Computed values

[CCSD(T)//PBE0-D3(BJ)] the gas-phase reaction SiH2(CH3)2 → SiHCH3 + CH4 (remark: the same calculation in ωB97M-V missed its lab check on main-group barriers): activation enthalpy at 298 K (one step) = 308.4 kJ/mol
[harmonic transition-state theory on r2SCAN+rVV10//rev-vdW-DF2] CH3C(CH2)CH3(a) → CH3C(CH)CH3(a) + H(a) on the Si-terminated (10-12) face of TaSi2 (remark: the same calculation in rev-vdW-DF2 missed its lab check on barriers): log10 of the forward rate constant in s⁻¹ (200 °C) = 5.5, log10 of the forward rate constant in s⁻¹ (300 °C) = 6.8, log10 of the forward rate constant in s⁻¹ (400 °C) = 7.8, log10 of the backward rate constant in s⁻¹ (300 °C, per site at unit coverages) = 3.8, log10 of the reaction probability per collision from the gas (300 °C) = -1.7
[optB88-vdW//rev-vdW-DF2] reaction Ru(C2H5)Cp(CO)2* + O* → Ru(CH3CH)Cp(CO)2* + OH* on Ru(10-15) (remark: this method puts whole depositions too far uphill): reaction energy (each species adsorbed separately) = -0.09 eV
[harmonic transition-state theory on r2SCAN+rVV10//rev-vdW-DF2] the reaction MoCl2* → MoCl* + Cl* on Si-terminated tetragonal MoSi2(112) (remark: the same calculation in rev-vdW-DF2 missed its lab check on barriers): log10 of the forward rate constant in s⁻¹ (200 °C) = 3.9, log10 of the forward rate constant in s⁻¹ (300 °C) = 5.4, log10 of the forward rate constant in s⁻¹ (400 °C) = 6.5, log10 of the backward rate constant in s⁻¹ (300 °C, per site at unit coverages) = 3.5
[r2SCAN+rVV10] MgAl2O4 (amorphous), reaction Al-O + H2O → Al-OH + H-O of one molecule with one Al-O bond, at one 1.75 Å bond picked for a low product, with the attacked Al bonded to 4 O, and the leaving O to 2 Al and 1 Mg at angles of 96° and 132° to the bond (remark: a learned potential made the glass; other bonds change too; the molecule falls apart with no barrier; the attacked bond doesn't fully break; includes a lasting rearrangement of the glass): zero-point correction to the reaction energy (from the free gas and the empty glass) = 0.13 eV
[r2SCAN+rVV10 + transition-state theory with a kT/h prefactor] a Si dangling bond (backed by one Ge, one O and one Si) near the interface of HfO2/SiO2 on Si0.75Ge0.25(001) strained to Si, 0.6 Å into the Si0.75Ge0.25 from interface 1, the upper (001) face of Si0.75Ge0.25 against SiO2, total charge 0, reaction: Si• + NH3 → Si-NH2 + H (remark: one path at one site in one model; the bonds that change differ from those named; the released atom ends up bonded, not free; the products have a lower arrangement; not checked against measurements): log10 of the zero-point-corrected reverse rate per second (at 125 °C) = 11.0, log10 of the zero-point-corrected reverse rate per second (at 400 °C) = 12.0
[a mean-field microkinetic model on rev-vdW-DF2 (worse than guessing on published processes)] thermal ABC-type ALD of Mo3Si (A = Mo(PF3)6, B = SiHCl3, C = H2) on Si-terminated Mo3Si(110), doses: 10 Pa for 2 s then 100 Pa for 10 s then 100 Pa for 10 s, with 5 s purges (remark: this model missed its lab check; no growth of Mo3Si; that may be false, as this functional puts deposition too far uphill): net Mo growth per cycle (400 °C) = 0.00 atoms/nm², net Si growth per cycle (400 °C) = 0.00 atoms/nm²
[r2SCAN+rVV10] Si(100)-(2×1), with one OH and one H on each dimer, and every OH on the same side of the row, inhibitor layer of aniline (bound by aniline → C6H6N* + H*, opening a bond of the surface), 1.18 nm² cell (remark: this method missed its lab check on layers' densities and losses; this layer may not form): reaction energy per added molecule (from 0 to 0.8 per nm²) = -0.87 eV, reaction energy per added molecule (from 0.8 to 1.7 per nm²) = -1.00 eV, reaction energy per added molecule (from 1.7 to 2.5 per nm²) = -0.62 eV, reaction energy per added molecule (from 2.5 to 3.4 per nm²) = 0.41 eV
[optB88-vdW//rev-vdW-DF2] the reaction CH3OH* → CH3* + OH* on Al/Co-terminated CoAl(110) (remark: the same calculation in rev-vdW-DF2 missed its lab check; the program warned about an electronic state): activation barrier from the adsorbed reactant = 1.16 eV, energy of the transition state relative to the gas-phase reactant = 0.51 eV
[LDA] ZB Ga0.75Sc0.25N containing 16.7% gadolinium (cation basis), stress-free, one quasi-random Ga28Sc12Gd8N48 cell (remark: not checked against measurements): lattice constant a = 4.670 Å
[LAK on r2SCAN geometries] low-density amorphous InGaZnO4 (5.53 g/cm³), Zn atom (neighbours O at 1.85, 1.90 and 1.93 Å; nearest metal Ga at 3.01 Å; 2.41 Å from the defect) at an O vacancy holding one H (charge 0; as H on metal; the missing O was bonded to 2 In and 1 Zn; nearest metals In at 1.9 Å, In at 2.3 Å, Zn at 2.4 Å, In at 3.2 Å and Zn at 3.3 Å) (remark: not checked against measurements; a learned potential made the glass; the isotropic part lacks core polarization; this form is never the stable one in HSE06): isotropic ⁶⁷Zn hyperfine coupling = -1.8 MHz, principal ⁶⁷Zn hyperfine value (smallest in size) = 0.9 MHz, principal ⁶⁷Zn hyperfine value (middle in size) = -2.6 MHz, principal ⁶⁷Zn hyperfine value (largest in size) = -3.6 MHz
[transition-state theory on RPBE with PBEsol's prefactor] single copper adatom on Mo(110) whose surface layer is a quarter Co (remark: not checked against measurements; the added element's arrangement is assumed): rate per path of hopping in the easiest direction (25 °C) = 2e+06 s⁻¹, rate per path of hopping in the easiest direction (100 °C) = 3.4e+07 s⁻¹, rate per path of hopping in the easiest direction (250 °C) = 8.8e+08 s⁻¹, rate per path of hopping in the easiest direction (400 °C) = 5.3e+09 s⁻¹